{"formula": "tetragonal Zr2NbAg (110) surface", "sg": "P4/mmm, No. 123", "case": "4.8 Å thick film", "xc": "HSE", "theoretical band gap [eV]": 0.00}
{"formula": "CoCu3Al4", "sg": "P4/mmm", "case": "Hg substituting for Al (next to 6 Al and 8 Cu), 1 in 16", "xc": "SOGGA", "density of states within about 0.4 eV of the Fermi level [states/eV per atom]": 0.287, "spin polarisation near the Fermi level [%]": -8.30, "net spin moment of the cell [μB]": 1.933, "largest spin moment on one atom [μB]": 0.517}
{"formula": "cubic Zr6RhSn", "sg": "Pm-3, No. 200", "case": "neutral rhodium vacancy, 32-atom supercell, elemental reference states", "xc": "rev-vdW-DF2", "remark": "doubtful: it includes the strain energy of another functional's geometry", "formation energy [eV]": 3.77}
{"formula": "monoclinic Ta4WC5 (100) surface", "sg": "C2/m, No. 12", "case": "4.5 Å thick film", "xc": "GGA-PBEsol", "surface energy [J/m²]": 3.65}
{"formula": "tetragonal Sc5SiTe4 (100) surface", "sg": "I4/m, No. 87", "case": "9.1 Å thick film", "xc": "HSE", "work function [eV]": 3.18}
{"formula": "tetragonal Ta4Ru (100) surface", "sg": "I4/m, No. 87", "case": "7.2 Å thick film", "xc": "r2SCAN+D3(BJ)", "density of states within about 0.2 eV of the Fermi level [states/eV per atom]": 0.777}
{"formula": "AgSnMnTe3", "sg": "P21/m", "case": "(100) surface, 15.1 Å film", "xc": "GGA-PBEsol", "surface energy [J/m²]": 0.40}
{"formula": "monoclinic zirconium(IV) oxide", "sg": "P2_1/c, No. 14", "case": "substitutional ruthenium on the zirconium site, 6.25% Ru doping", "xc": "GGA-PBEsol", "net spin moment of the cell [μB]": 2, "largest spin moment on one atom [μB]": 1.177}
{"formula": "trigonal MnPd2O6", "sg": "P-31m, No. 162", "case": "neutral oxygen vacancy, cell size N_atoms = 27", "xc": "HSE", "theoretical widest gap near the Fermi level [eV]": 1.122, "theoretical gap between filled and empty levels [eV]": 1.122, "net spin moment of the cell [μB]": 9, "largest spin moment on one atom [μB]": 2.854}
{"formula": "trigonal SrLaIr2Ga2 (11-20) surface", "sg": "P-3m1, No. 164", "case": "8.6 Å thick film", "xc": "HSEsol", "remark": "doubtful: it includes the strain energy of another functional's geometry", "surface energy [J/m²]": 1.07}
{"formula": "bcc elemental chromium", "case": "substitutional antimony atom, 1/32 substitution", "xc": "AM05", "density of states within about 0.4 eV of the Fermi level [states/eV per atom]": 0.756}
{"formula": "monoclinic In4Ga3N7", "sg": "Cm, No. 8", "case": "substitutional arsenic on the nitrogen site (site 6 of 7), 1/21 substitution", "xc": "r²SCAN", "substitution energy [eV]": 1.86}